formula & space group & method & remark & mixing enthalpy with respect to P63/mmc Cu3Sn and P63/mmc Cu3Al [meV/atom] \\
\hline
Cu12AlSn3 intermetallic & P-6m2 & GGA-PBEsol & doubtful & 13.04 \\